DFT results

According to PBEsol, the band of the C-C stretch of CH2 bonded to C and Ru (mixed with the C-C stretch of CH3 bonded to C; the lower in wavenumber of 2 such; one mode per cell) at the reacting site after the step Ru(dmbd)(CO)3 → Ru(dmbd)(CO)2* + CO (dmbd = 2,3-dimethylbutadiene) on β-Si₃N₄(0001) functionalized with NH₂ at 6.0/nm² and NH at 6.0/nm² (1.5 nm² cell) (remark: such values missed their lab check in r2SCAN+rVV10; the product may have lower forms) has a harmonic wavenumber of 1261 cm-1.
According to PBEsol, the band of the bend of OH bonded to Si (one mode per cell) at the reacting site after the step O-SiH2(NEt2)* + H2O → O-SiH2(OH)* + HNEt2 (earlier: SiH2(NEt2)2 binds at O-H and loses NEt2 as HNEt2) on amorphous InGaZnO4 with 6.9 OH per nm² (1.2 nm² cell) (remark: such values missed their lab check in r2SCAN+rVV10; one small patch, and a learned potential made the glass; the product may have lower forms) has a harmonic wavenumber of 1244 cm-1.
At the rev-vdW-DF2 level, the band of the symmetric Si-O stretch of O bonded to two Si (mixed with the motion of the slab's own bonds; one mode per cell) at the reacting site after the step O-H* + SiPh(OMe)3 → O-SiPh(OMe)2* + MeOH on hydroxylated (101) face of α-cristobalite SiO₂ with 4.9 OH nm⁻² present as single silanols (1.6 nm² cell) (remark: such values missed their lab check in r2SCAN+rVV10; the product may have lower forms; less sure, as it couples to atoms that were held) shows a harmonic wavenumber of 728 cm-1.
According to PBEsol, the band of the wag of GeH2 bonded to two Ge (one mode per cell) at the reacting site after the step Ge2H6(g) → Ge2H5* + H* (at neighbouring atoms of two dimers in one row (bare Si and bare Ge)) on bare Si(001) slab with the (2×1) reconstruction (2.4 nm² cell) (remark: the product may have lower forms) has a harmonic wavenumber of 566 cm-1.
At the r2SCAN level, Be on Ga's site next to Te on As's site in CuAu-I ordered InGaAs2 (P-4m2) (In and Ga in alternate (001) planes (the real alloy is mostly random), charge 0, Cs symmetry, local vibrational mode: the highest of 3, mainly a stretch of As-Be) shows a harmonic wavenumber of 465 cm-1 and a harmonic wavenumber (64-site cell, one k-point) of 478 cm-1.
At the HSE06 at r2SCAN's lattice level, F on O's site next to Si on Y's site in cubic Y2O3 (Ia-3) (charge 0, C1 symmetry, local vibrational mode: the highest of 3) (remark: its lab check passed, but had no case like this) shows a harmonic wavenumber of 764 cm-1.
At the PBEsol level, S-site P next to S-site N (P_S–N_S) in 2H-MoS₂ (P6₃/mmc) (2H polytype, at the measured lattice, charge 0, C3v symmetry, local vibrational mode: the 2nd highest of 2) (remark: the structure may be metastable in r2SCAN) shows a harmonic wavenumber of 523 cm-1.
According to r2SCAN, Al-site Y next to Al-site B (Y_Al–B_Al) in wurtzite AlN (P6₃mc) (charge -1, Cs symmetry, local vibrational mode: the 2nd highest of 3, mostly of atoms other than the defect's B, in a phonon gap) (remark: its lab check passed, but had no case like this) has a harmonic wavenumber of 607 cm-1 and a harmonic wavenumber (¹⁵N in place of ¹⁴N at an N 1.60 Å from the defect's B) of 600 cm-1.
At the PBEsol level, the band of the skeletal bend at C bonded to O and Ru (mixed with the skeletal bend at Ru bonded to six C and O; the higher in wavenumber of 2 such; one mode per cell) at the reacting site after the step Ru(chd)(CO)3 → Ru(chd)(CO)2* + CO (chd = 1,3-cyclohexadiene) on hydroxylated α-Al₂O₃(0001) (15.3 bridging OH/nm²) (1.4 nm² cell) (remark: such values missed their lab check in r2SCAN+rVV10; the product may have lower forms; less sure, as it couples to atoms that were held) shows a harmonic wavenumber of 553 cm-1.
According to r2SCAN, Hf-site Sc next to O-site N (Sc_Hf–N_O) in HfO₂ (Pca2₁) (charge +3, at a 3-fold site of O, C1 symmetry, local vibrational mode: the highest of 2) (remark: its lab check passed, but had no case like this) has a harmonic wavenumber of 1117 cm-1 and a harmonic wavenumber (¹⁵N in place of ¹⁴N at the defect's N) of 1094 cm-1.
At the PBEsol at r2SCAN's lattice level, antisite P on the In sublattice next to P-site C (P_In–C_P) in zinc-blende InP (F4̄3m) (charge +1, C3v symmetry, local vibrational mode: the 3rd highest of 8 found about its light atoms) (remark: further local modes may be missing; may lie within the host's longitudinal optical band) shows a harmonic wavenumber (64-site cell, one k-point) of 336 cm-1.
According to r2SCAN, Zn-site Si next to Zn-site Mg (Si_Zn–Mg_Zn) in wurtzite ZnO (charge +2, Cs symmetry, local vibrational mode: the 8th highest of 9 found about its light atoms, in a phonon gap) (remark: its lab check passed, but had no case like this; further local modes may be missing) has a harmonic wavenumber of 309 cm-1 and a harmonic wavenumber (²⁶Mg in place of ²⁴Mg at the defect's Mg) of 305 cm-1.
According to r2SCAN, a vacancy of As next to interstitial H in zinc-blende GaAs (F-43m) (charge 0, Cs symmetry, local vibrational mode: the 2nd highest of 3, a bend or wag of H across its bond to Ga) (remark: the cell may be too small; less sure, as it changed much with one k-point) has a harmonic wavenumber of 532 cm-1 and a harmonic wavenumber (D in place of the defect's H) of 383 cm-1.
At the PBEsol level, the band of the antisymmetric deformation of CH3 bonded to C (2 modes per cell) at the reacting site before the step Et* → CH2=CH2* + H* (earlier: Et is adsorbed alone) on clean Ru(0001) (1.0 nm² cell) (remark: such values missed their lab check in r2SCAN+rVV10) shows a harmonic wavenumber (intensity-weighted mean) of 1389 cm-1.
At the rev-vdW-DF2 level, the band of the rock of CH3 bonded to Ir (2 modes per cell) at the reacting site after the step Pt(MeCp)Me3 → Pt(MeCp)Me2* + Me* on clean Ir(111) (1.0 nm² cell) (remark: such values missed their lab check in r2SCAN+rVV10; other bonds also changed, which the equation doesn't show; the product may have lower forms) shows a harmonic wavenumber (intensity-weighted mean) of 743 cm-1.
According to rev-vdW-DF2, the band of the antisymmetric deformation of CH3 bonded to C (4 modes per cell) at the reacting site after the step Ru(dmbd)(CO)3 → Ru(dmbd)(CO)2* + CO* (dmbd = 2,3-dimethylbutadiene) on clean Mo(110) (1.1 nm² cell) (remark: such values missed their lab check in r2SCAN+rVV10; the product may have lower forms) has a harmonic wavenumber (intensity-weighted mean) of 1433 cm-1.
According to HSE06 at r2SCAN's lattice, As on Si's site next to interstitial N in 4H-SiC (P63mc) (4H polytype, charge +1, C1 symmetry, local vibrational mode: the highest of 4, mainly a stretch of C-N) has a harmonic wavenumber of 1426 cm-1.
According to PBEsol at r2SCAN's lattice, Ga-site Mn next to Ga-site Li (Mn_Ga–Li_Ga) in wurtzite GaN (P6₃mc) (charge -2, Cs symmetry, local vibrational mode: the 2nd highest of 8, in a phonon gap) (remark: its lab check passed, but had no case like this) has a harmonic wavenumber of 511 cm-1.
At the HSE06 at r2SCAN's lattice level, Sn-site Zn next to O-site N (Zn_Sn–N_O) in rutile SnO₂ (P4₂/mnm) (charge +3, C1 symmetry, local vibrational mode: the 2nd highest of 3, an asymmetric O-N-O stretch) (remark: its lab check passed, but had no case like this) shows a harmonic wavenumber of 1277 cm-1.
At the PBEsol at r2SCAN's lattice level, B on Mg's site next to a vacancy of O in MgO (Fm-3m) (charge +2, Cs symmetry, local vibrational mode: the highest of 4) (remark: its lab check passed, but had no case like this) shows a harmonic wavenumber of 1140 cm-1.
According to rev-vdW-DF2, the band of the antisymmetric deformation of CH3 bonded to Si (mixed with the antisymmetric deformation of CH3 bonded to N; umbrella of CH3 bonded to N; 7 modes per cell) at the reacting site after the step SiMe3(NMe2) → SiMe3* + NMe2* on clean Cu(111) (0.9 nm² cell) (remark: such values missed their lab check in r2SCAN+rVV10; the product may have lower forms) has a harmonic wavenumber (intensity-weighted mean) of 1391 cm-1.
At the r2SCAN+rVV10 level, a gain peak (mostly the C-O stretch of CO bonded to Mo; the higher in wavenumber of 2 such) in the infrared difference spectrum (after less before, reacting groups only, field normal to the surface, 20 cm-1 line width) of the step Mo(CO)6 → Mo(CO)5* + CO* on clean Al(111) (1.1 nm² cell) (remark: such values missed their lab check in r2SCAN+rVV10; the product may have lower forms) shows a harmonic wavenumber of 2104 cm-1.
According to rev-vdW-DF2, the band of the antisymmetric C-H stretch of CH2 bonded to C and S (mixed with the antisymmetric C-H stretch of CH3 bonded to C; one mode per cell) at the reacting site after the step EtSH → SEt* + H* (EtSH dissociates at a bond to H) on clean W(110) (1.1 nm² cell) (remark: such values missed their lab check in r2SCAN+rVV10; the product may have lower forms) has a harmonic wavenumber of 3026 cm-1.
At the r2SCAN+rVV10 level, the band of the Mo-Cl stretch of Cl bonded to Mo (one mode per cell) at the reacting site after the step MoO2Cl2 → MoO2Cl* + Cl* on clean Ni(111) (0.8 nm² cell) (remark: such values missed their lab check in r2SCAN+rVV10; the product may have lower forms) shows a harmonic wavenumber of 414 cm-1.